First-principles data

CrW₄NbTiTa (space group R3̄m, no. 166), R3̄m-type order, 0% pairs of dissimilar atoms by HSE12s (remark: doubtful: it includes the strain energy of another functional's geometry) => configurational energy (R3m ordering taken as zero) -1.569 meV/atom
BaSr3O3 (space group Ima2) by r2SCAN => configurational energy (R3m ordering taken as zero) 3.368 meV/atom
In₂AsSb (space group P4̄m2, no. 115) by PET-OMat-S (machine-learned potential) => configurational energy (R3m ordering taken as zero) -3.728 meV/atom
BeRb₄AsP (space group Cm, no. 8) by r2SCAN+D3(BJ)-ATM (remark: doubtful: it includes the strain energy of another functional's geometry) => configurational energy (R3m ordering taken as zero) -0.510 meV/atom